DFT results

SnGe2W3O15 [#8] by GGA-PBEsol -> ΔHf -1.84 eV per atom
Pt2GeSi (100) [#31], t_film = 9.1 Å by GGA-PBEsol -> electronic density of states near the Fermi level (within about 0.2 eV) 0.372 states/eV per atom
W2MoS5Se [Cm], sheet, 1 layer by PBE+D3(BJ) -> calculated band gap Eg 1.77 eV
Fe3Co2Ni (110) [#123], t_film = 4.0 Å by MACE-MPA-0 (machine-learned potential) -> surface energy 2.05 J/m²
GaBAs2 [#31] by PBEsol+D3(BJ) -> volume per atom 17.2 A^3/atom
Sn2Se3S, Ga substituting for Sn (GaSn) (next to 6 Se) in a sheet, substitution level 1/12 by r²SCAN (remark: doubtful) -> calculated largest gap near EF 0.992 eV
In3AlN4 [R3m] by GGA-PBE -> lattice parameter a 3.453 Å, lattice parameter c 34.12 Å
MoWS3Se [#156], Bi substituting for Se (BiSe) (next to 3 Mo), substitution level 1/6 by PBE+D3(BJ) -> lattice parameter a 3.180 Å, lattice parameter c 24.80 Å, ⟨dNN⟩ (dopant site, 3-fold coordination) 2.893 Å, relative change in volume per atom 1.152 %
B2Te5 [I4/m], neutral Cu interstitial, 28-atom cell by GGA-PBEsol -> largest host-atom relaxation distance 0.066 Å
Hf2ZrCN2 [#6] by PW91 -> electronic density of states near the Fermi level (within about 0.4 eV) 0.271 states/eV per atom
Hf2Zr3S10, As substituting for S (AsS) (site 1 of 5) in a sheet, dopant: As, 5% by GGA-PBEsol (remark: doubtful) -> net spin magnetic moment per cell 0.330 Bohr magnetons, highest spin magnetic moment among all atomic sites 0.049 Bohr magnetons
Cd4Se3S [#215], neutral S vacancy defect (VS), 32-site supercell, all Δμ = 0 relative to the elemental phases by r²SCAN (remark: doubtful: it includes the strain energy of another functional's geometry) -> energy of formation 3.22 eV